We ran SevenNet-l3i5+D3(BJ) (machine-learned potential) on 3R-gallium(II) selenide (uniaxial [1-100] strain of +2%, laterally clamped) and found that its lowest zone-center optical phonon frequency (negative if imaginary) is 45.90 cm^-1.
When orthorhombic YWO4 (Cmmm) (-2% (001) biaxial strain) is calculated with PBEsol, the lowest zone-center optical phonon frequency (negative if imaginary) is -56.34 cm^-1.
We ran HSE06 on tetragonal Cu2IrHg (P4/mmm) and found that its lowest zone-center optical phonon frequency (negative if imaginary) is 99.24 cm^-1.
We ran PBEsol on trigonal indium(I) selenide (P-3m1) ((11-20)-plane biaxial strain: -1.5%, cell clamped out of plane) and found that its lowest zone-center optical phonon frequency (negative if imaginary) is 90.43 cm^-1.
When Cd2Al (Cmmm) (on the lattice of Zn2Al) is calculated with HSE06, the lowest zone-center optical phonon frequency (negative if imaginary) is 98.98 cm^-1.
We ran PET-MAD-S 1.6 (machine-learned potential) on hexagonal Mg2InN (P6_3/mmc) and found that its lowest zone-center optical phonon frequency (negative if imaginary) is 38.66 cm^-1.
We ran PET-OMat-S (machine-learned potential) on orthorhombic ordered RhCd0.5Hg1.5 (Cmmm) (-3% [010] uniaxial strain) and found that its lowest zone-center optical phonon frequency (negative if imaginary) is 59.34 cm^-1.
We ran r²SCAN on rhombohedral CrZnSn2O6 (R3) and found that its lowest zone-center optical phonon frequency (negative if imaginary) is 106.2 cm^-1.
We ran PBEsol on D03 Fe3Ga (4 GPa) and found that its lowest zone-center optical phonon frequency (negative if imaginary) is 222.7 cm^-1.
We ran PET-OMat-S (machine-learned potential) on WMn2Pt (P4/mmm) and found that its lowest zone-center optical phonon frequency (negative if imaginary) is 101.2 cm^-1.
We ran PET-MAD-S 1.6+D3(BJ) (machine-learned potential) on trigonal Rh3P3I5Br (P31m) and found that its lowest zone-center optical phonon frequency (negative if imaginary) is 39.90 cm^-1.
When orthorhombic CaAs2 (Cmcm) is calculated with SevenNet-0 (machine-learned potential) (remark: doubtful: it relaxed to a cell whose proportions differ from the given one's by over 8%), the lowest zone-center optical phonon frequency (negative if imaginary) is -142.7 cm^-1.
We ran PET-OMAD-S (machine-learned potential) on tetragonal Ti2RuZn (P4/mmm) and found that its lowest zone-center optical phonon frequency (negative if imaginary) is 142.1 cm^-1.
We ran PBEsol on monoclinic Ta4CN (C2/m) and found that its lowest zone-center optical phonon frequency (negative if imaginary) is 113.7 cm^-1.
We ran PBEsol on orthorhombic strontium metasilicate (P2_12_12_1) (in the unit cell of BaSiO3) and found that its lowest zone-center optical phonon frequency (negative if imaginary) is 50.78 cm^-1, its mean clamped-ion dielectric constant is 2.768 and its n_avg (long-wavelength limit, mean over directions) is 1.664. Measurements on unstrained SrSiO3 (monoclinic) find a refractive index of 1.599 (at 589 nm, smaller of two listed indices).
When SnCdHgZnS4 (Pm) is calculated with PBEsol, the lowest zone-center optical phonon frequency (negative if imaginary) is 25.17 cm^-1, the mean clamped-ion dielectric constant is 6.673 and the n_avg (long-wavelength limit, mean over directions) is 2.583.